Formula; System; Theory; Remark; Result
reaction step from RuCl2(CO)3* and SiH3* to RuCl(CO)3* and SiH3Cl* on the Ru(0001) facet; -; harmonic transition-state theory on r2SCAN+rVV10//rev-vdW-DF2; "the same calculation in rev-vdW-DF2 missed its lab check on barriers; only an estimate, as no saddle converged; a reactant or product has no intact minimum"; "log10 k_fwd (s⁻¹ per site, unit coverages) at 200 °C 1.6; log10 k_fwd (s⁻¹ per site, unit coverages) at 300 °C 3.4; log10 k_fwd (s⁻¹ per site, unit coverages) at 400 °C 4.7"
O2* → 2 O* on O-precovered Rh(211) (16.9 O/nm²); 1.07 nm² cell; harmonic transition-state theory on RPBE//rev-vdW-DF2; "the surface itself rearranges; the layer rearranges into a higher form than its reference, and a lower one may exist; the layer has a lower arrangement that the search missed; may include a further rebuilding of the surface; the layer is metastable"; "log₁₀ of the forward rate constant kf (s⁻¹) at 200 °C 10.5; log₁₀ of the forward rate constant kf (s⁻¹) at 300 °C 11.0; log₁₀ of the forward rate constant kf (s⁻¹) at 400 °C 11.3"
dissociation of adsorbed CH3C(N)N into adsorbed CH3CN and N on the Al/Co-terminated CoAl(110) surface; -; harmonic transition-state theory on RPBE//rev-vdW-DF2; -; "log₁₀ of the forward rate constant kf (s⁻¹) at 200 °C 1.0; log₁₀ of the forward rate constant kf (s⁻¹) at 300 °C 3.3; log₁₀ of the forward rate constant kf (s⁻¹) at 400 °C 4.9; log10 of the site-normalized backward rate constant in s⁻¹ at unit coverages, 300 °C -0.4"
cyclopentadienyl dissociation to cyclo[CCHCHCHCH] + H on CoSi(100) (Co/Si-terminated, all species adsorbed); -; harmonic transition-state theory on rev-vdW-DF2; "this method missed its lab check on barriers; the barrier may be too low, as DFT didn't follow the whole path"; "log₁₀ of the forward rate constant kf (s⁻¹) at 200 °C 2.5; log₁₀ of the forward rate constant kf (s⁻¹) at 300 °C 4.3; log₁₀ of the forward rate constant kf (s⁻¹) at 400 °C 5.6; log10 of the site-normalized backward rate constant in s⁻¹ at unit coverages, 300 °C 7.0"
the reaction SiCl3CH3* → CH3* + SiCl3* on Mo(110); -; harmonic transition-state theory on optB88-vdW//rev-vdW-DF2; "the same calculation in rev-vdW-DF2 missed its lab check on barriers; the path may rise further; only an estimate, as no saddle converged; further bonds break past the saddle"; "log₁₀ of the forward rate constant kf (s⁻¹) at 200 °C 10.5; log₁₀ of the forward rate constant kf (s⁻¹) at 300 °C 10.7; log₁₀ of the forward rate constant kf (s⁻¹) at 400 °C 10.9; log10 of the site-normalized backward rate constant in s⁻¹ at unit coverages, 300 °C -2.2; log10 of the reactive sticking coefficient at 300 °C -0.1"
bond scission of adsorbed CHCC that gives CH* and C2* on the Si-terminated (10-12) surface of TaSi2; -; harmonic transition-state theory on r2SCAN+rVV10//rev-vdW-DF2; "the same calculation in rev-vdW-DF2 missed its lab check on barriers; the surface itself rearranges"; "log₁₀ of the forward rate constant kf (s⁻¹) at 200 °C -2.2; log₁₀ of the forward rate constant kf (s⁻¹) at 300 °C 0.4; log₁₀ of the forward rate constant kf (s⁻¹) at 400 °C 2.3"
surface step NbBr5* + H* ⟶ NbBr4* + HBr* on NbSi2(10-12) terminated by Si; -; harmonic transition-state theory on rev-vdW-DF2; "this method missed its lab check on barriers; a lower path, on which other bonds change too, may exist; probably too high; only an estimate, as no saddle converged; further bonds break past the saddle"; "log10 k_fwd (s⁻¹ per site, unit coverages) at 200 °C -0.8; log10 k_fwd (s⁻¹ per site, unit coverages) at 300 °C 1.9; log10 k_fwd (s⁻¹ per site, unit coverages) at 400 °C 3.9; log10 of the site-normalized backward rate constant in s⁻¹ at unit coverages, 300 °C 7.0"
the reaction MoOCl2* → MoOCl* + Cl* on Si-terminated tetragonal MoSi2(112); -; harmonic transition-state theory on rev-vdW-DF2; this method missed its lab check on barriers; "log₁₀ of the forward rate constant kf (s⁻¹) at 200 °C 11.3; log₁₀ of the forward rate constant kf (s⁻¹) at 300 °C 11.5; log₁₀ of the forward rate constant kf (s⁻¹) at 400 °C 11.7; log10 of the site-normalized backward rate constant in s⁻¹ at unit coverages, 300 °C 4.5"
the reaction MoF5* → MoF4* + F* on Mo/N-terminated β-Mo2N(001); -; harmonic transition-state theory on RPBE//rev-vdW-DF2; it probably has a faster way to split; "log₁₀ of the forward rate constant kf (s⁻¹) at 200 °C 4.5; log₁₀ of the forward rate constant kf (s⁻¹) at 300 °C 6.1; log₁₀ of the forward rate constant kf (s⁻¹) at 400 °C 7.2; log10 of the site-normalized backward rate constant in s⁻¹ at unit coverages, 300 °C 3.2; log10 of the reactive sticking coefficient at 300 °C 0.0"
SiH3OCH(CH3)2* dissociation to CH3CH(CH3)O* and SiH3* on the silicon-terminated (021) surface of C49-phase TiSi2 (a < c < b setting); -; harmonic transition-state theory on optB88-vdW//rev-vdW-DF2; "the same calculation in rev-vdW-DF2 missed its lab check on barriers; DFT didn't follow the whole path"; "log₁₀ of the forward rate constant kf (s⁻¹) at 200 °C 4.0; log₁₀ of the forward rate constant kf (s⁻¹) at 300 °C 5.4; log₁₀ of the forward rate constant kf (s⁻¹) at 400 °C 6.5; log10 of the site-normalized backward rate constant in s⁻¹ at unit coverages, 300 °C -5.2; log10 of the reactive sticking coefficient at 300 °C -6.4"
the reaction SiClCH3* → SiCH3* + Cl* on Ni/Si-terminated NiSi(111); -; harmonic transition-state theory on RPBE//rev-vdW-DF2; -; "log₁₀ of the forward rate constant kf (s⁻¹) at 200 °C 7.9; log₁₀ of the forward rate constant kf (s⁻¹) at 300 °C 8.8; log₁₀ of the forward rate constant kf (s⁻¹) at 400 °C 9.3; log10 of the site-normalized backward rate constant in s⁻¹ at unit coverages, 300 °C 1.7"
the reaction SiH3CH3* → SiH2CH3* + H* on Si-terminated HfSi(210) (axes b < c < a); -; harmonic transition-state theory on r2SCAN+rVV10//rev-vdW-DF2; the same calculation in rev-vdW-DF2 missed its lab check on barriers; "log₁₀ of the forward rate constant kf (s⁻¹) at 200 °C 11.4; log₁₀ of the forward rate constant kf (s⁻¹) at 300 °C 11.7; log₁₀ of the forward rate constant kf (s⁻¹) at 400 °C 11.9; log10 of the site-normalized backward rate constant in s⁻¹ at unit coverages, 300 °C 10.4; log10 of the reactive sticking coefficient at 300 °C 0.0"
reaction Pt(CH3)3(Cp)* + H* → Pt(CH3)3* + CpH* on Si-terminated PtSi(011) (axes b < a < c); -; harmonic transition-state theory on RPBE//rev-vdW-DF2; "the path may rise further; a much lower path may exist; only an estimate, as no saddle converged"; "log10 k_fwd (s⁻¹ per site, unit coverages) at 200 °C -2.1; log10 k_fwd (s⁻¹ per site, unit coverages) at 300 °C 0.3; log10 k_fwd (s⁻¹ per site, unit coverages) at 400 °C 2.0; log10 of the site-normalized backward rate constant in s⁻¹ at unit coverages, 300 °C -14.3"
CH3Br* dissociation to CH3* + Br* on the (110) face of the γ phase of TiAl, Al-terminated; -; harmonic transition-state theory on rev-vdW-DF2; this method missed its lab check on barriers; "log₁₀ of the forward rate constant kf (s⁻¹) at 200 °C 5.7; log₁₀ of the forward rate constant kf (s⁻¹) at 300 °C 6.9; log₁₀ of the forward rate constant kf (s⁻¹) at 400 °C 7.7; log10 of the site-normalized backward rate constant in s⁻¹ at unit coverages, 300 °C -4.3; log10 of the reactive sticking coefficient at 300 °C -4.8"
the reaction CH3CHO* → CH3CO* + H* on Co/Si-terminated CoSi2(110); -; harmonic transition-state theory on rev-vdW-DF2; this method missed its lab check on barriers; "log₁₀ of the forward rate constant kf (s⁻¹) at 200 °C 6.5; log₁₀ of the forward rate constant kf (s⁻¹) at 300 °C 7.7; log₁₀ of the forward rate constant kf (s⁻¹) at 400 °C 8.5; log10 of the site-normalized backward rate constant in s⁻¹ at unit coverages, 300 °C 9.7; log10 of the reactive sticking coefficient at 300 °C 0.0"
the reaction HCOOH* + F* → HCOO* + HF* on Ir(211); -; harmonic transition-state theory on rev-vdW-DF2; "this method missed its lab check on barriers; a lower minimum lies just before the saddle; the saddle is mainly another motion than the bond's breaking"; "log10 k_fwd (s⁻¹ per site, unit coverages) at 200 °C 12.3; log10 k_fwd (s⁻¹ per site, unit coverages) at 300 °C 12.3; log10 k_fwd (s⁻¹ per site, unit coverages) at 400 °C 12.2"
CHNH2* → CNH2* + H* on the N-terminated ε-TaN(10-11) surface; -; harmonic transition-state theory on rev-vdW-DF2; this method missed its lab check on barriers; "log₁₀ of the forward rate constant kf (s⁻¹) at 200 °C 4.2; log₁₀ of the forward rate constant kf (s⁻¹) at 300 °C 5.7; log₁₀ of the forward rate constant kf (s⁻¹) at 400 °C 6.8; log10 of the site-normalized backward rate constant in s⁻¹ at unit coverages, 300 °C 2.2"
cleavage of chlorine from surface-bound SiCl2F, with SiClF and Cl both staying adsorbed, on NiSi2(111) terminated by silicon; -; harmonic transition-state theory on RPBE//rev-vdW-DF2; -; "log₁₀ of the forward rate constant kf (s⁻¹) at 200 °C 2.1; log₁₀ of the forward rate constant kf (s⁻¹) at 300 °C 3.9; log₁₀ of the forward rate constant kf (s⁻¹) at 400 °C 5.2; log10 of the site-normalized backward rate constant in s⁻¹ at unit coverages, 300 °C 4.5"
cyclo[CH2CH2CH2CH2CH2]* + * → cyclo[CH2CH2CH2CH2CH]* + H* over Cu(111); -; harmonic transition-state theory on RPBE//rev-vdW-DF2; the reactant is unbound in this method, so this means little; "log₁₀ of the forward rate constant kf (s⁻¹) at 200 °C -5.0; log₁₀ of the forward rate constant kf (s⁻¹) at 300 °C -2.0; log₁₀ of the forward rate constant kf (s⁻¹) at 400 °C 0.1"
the reaction OH* → H* + O* on Al/Sc-terminated Al3Sc(111); -; harmonic transition-state theory on rev-vdW-DF2; this method missed its lab check on barriers; "log₁₀ of the forward rate constant kf (s⁻¹) at 200 °C 4.9; log₁₀ of the forward rate constant kf (s⁻¹) at 300 °C 6.3; log₁₀ of the forward rate constant kf (s⁻¹) at 400 °C 7.3; log10 of the site-normalized backward rate constant in s⁻¹ at unit coverages, 300 °C -4.1"
dissociation of adsorbed AlClF2 into adsorbed AlF2 and Cl on the Al/Ni-terminated NiAl(110) surface; -; harmonic transition-state theory on RPBE//rev-vdW-DF2; the saddle has no imaginary mode on a rigid slab; "log₁₀ of the forward rate constant kf (s⁻¹) at 200 °C 5.9; log₁₀ of the forward rate constant kf (s⁻¹) at 300 °C 7.2; log₁₀ of the forward rate constant kf (s⁻¹) at 400 °C 8.0; log10 of the site-normalized backward rate constant in s⁻¹ at unit coverages, 300 °C 11.4; log10 of the reactive sticking coefficient at 300 °C -0.6"
reaction TaCp(CO)3* → Ta(CO)3* + (Cp)* on Al-terminated Al3Ta(110); -; harmonic transition-state theory on optB88-vdW//rev-vdW-DF2; "the same calculation in rev-vdW-DF2 missed its lab check on barriers; the path may rise further; only an estimate, as no saddle converged"; "log₁₀ of the forward rate constant kf (s⁻¹) at 200 °C -3.4; log₁₀ of the forward rate constant kf (s⁻¹) at 300 °C -0.5; log₁₀ of the forward rate constant kf (s⁻¹) at 400 °C 1.6; log10 of the site-normalized backward rate constant in s⁻¹ at unit coverages, 300 °C -0.9"
SiCl3I_ad → SiCl3_ad + I_ad on IrSi (011) (Si-terminated, axes b < a < c); -; harmonic transition-state theory on RPBE//rev-vdW-DF2; the reactant is unbound in this method, so this means little; "log₁₀ of the forward rate constant kf (s⁻¹) at 200 °C 8.3; log₁₀ of the forward rate constant kf (s⁻¹) at 300 °C 9.1; log₁₀ of the forward rate constant kf (s⁻¹) at 400 °C 9.6"
reaction SiCl* → Cl* + Si* on Si-terminated TiSi(210) (axes b < c < a); -; harmonic transition-state theory on rev-vdW-DF2; this method missed its lab check on barriers; "log₁₀ of the forward rate constant kf (s⁻¹) at 200 °C 11.6; log₁₀ of the forward rate constant kf (s⁻¹) at 300 °C 11.8; log₁₀ of the forward rate constant kf (s⁻¹) at 400 °C 12.0; log10 of the site-normalized backward rate constant in s⁻¹ at unit coverages, 300 °C 9.1"